First-principles data

GGA-PBEsol run on InGeGaTe3 in P3m1, (11-20) surface, 6.3 Å film finished: ionization potential = 4.42 eV
HSE06 run on Ti6Al7 in R-3m, #166, Zn(Al) (6-fold site), 1 in 28 finished: density of states within about 0.4 eV of the Fermi level = 0.399 states/eV per atom
HSEsol run on (010) Hf5TaC6 surface in C2/m, #12, 14.6 Å film finished: calculated band gap = 0.00 eV
HSEsol run on (010) Cs2BeO2 surface in C2/m, #12, 5.9 Å film finished: calculated smallest direct gap = 2.916 eV
LDA run on (110) MgScZnIn surface in F-43m, #216, 16.8 Å film finished: work function = 3.92 eV
SCAN run on Mo5Sn in Cmmm, #65 (remark: doubtful: it includes the strain energy of another functional's geometry) finished: energy of formation = 0.16 eV per atom
r2SCAN+D3(BJ) run on CaZnSi in P6_3/mmc, #194 finished: density of states within about 0.4 eV of the Fermi level = 0.230 states/eV per atom
GGA-PBEsol run on HfZrS2Se2, atomically thin sheet finished: electron affinity = 5.16 eV
GGA-PBEsol run on LaIrCu in C2/m, #12, neutral H(i), 36-atom cell finished: density of states within about 0.4 eV of the Fermi level = 0.522 states/eV per atom
rVV10 run on HfSn3Se8 in P-1, #2, S(Se) (site 1 of 4), 1 in 16 finished: lattice constant a = 3.882 Å, lattice constant b = 6.833 Å, lattice constant c = 12.66 Å, mean distance from the doped site to its 3 nearest neighbours = 2.702 Å, change in volume per atom = -0.413 %
BEEF-vdW run on (100) MgBeZn2O4 surface in I-42m, #121, 8.8 Å film finished: electron affinity = 5.65 eV
PET-OMat-S (machine-learned potential) run on Ca3Ni2Ga4 in C2/m, #12 finished: bulk modulus = 54 GPa
LDA run on Sn2TiTe2Se4 in C2/m, #12 finished: density of states within about 0.4 eV of the Fermi level = 0.640 states/eV per atom
LDA run on α-Ga2O3 in R-3c, Hf substituting for Ga, 25% Hf (remark: doubtful) finished: net spin moment of the cell = 0.129 μB, largest spin moment on one atom = 0.039 μB
HSE06 run on Mg4IrZn in I4/m, Rh substituting for Ir, 1 in 10 finished: density of states within about 0.4 eV of the Fermi level = 0.369 states/eV per atom
GGA-PBEsol run on TiNi5Cu2 in I4/mmm finished: density of states within about 0.4 eV of the Fermi level = 0.869 states/eV per atom
PBEsol+DMFT run on Li4NbFe3O12 in P2, #3, neutral V(Fe) (site 2 of 3), 40-atom cell (remark: not the ground state) finished: largest lasting moment of a d shell in the paramagnet = 2.758 μB, largest instantaneous moment of a d shell = 3.043 μB
GGA-PBEsol run on BaClBr in Pnma, #62, neutral V(Br), 24-atom cell finished: net spin moment of the cell = 1 μB, largest spin moment on one atom = 0.045 μB
r²SCAN run on Sc6Te3SeS2 in C2/m, #12, neutral Sc(Te) (site 2 of 2), 36-atom cell, from the pure elements finished: defect formation energy = 4.97 eV
N12 run on K2H4CdCr2O10 in P-1, #2, Cs(K), 25% Cs finished: calculated widest gap near the Fermi level = 2.749 eV, calculated gap between filled and empty levels = 2.749 eV
PBEsol+U run on Li2VF6 in P4_2/mnm, #136, neutral Va(Li), 36-atom cell finished: net spin moment of the cell = 3 μB, largest spin moment on one atom = 0.968 μB
LDA run on Sc5As4S in I4/m (remark: doubtful: it includes the strain energy of another functional's geometry) finished: energy of formation = -1.59 eV per atom
PET-MAD-S 1.6 (machine-learned potential) run on TiPt2Al in P4/mmm, #123, neutral Al(Ti), under -1% of biaxial strain in the (001) plane, 48-atom cell, from the pure elements finished: defect formation energy = 0.30 eV
PBEsol+DMFT run on Ta3CrSe8 in P-6m2 (remark: not the ground state) finished: largest lasting moment of a d shell in the paramagnet = 2.383 μB, largest instantaneous moment of a d shell = 2.907 μB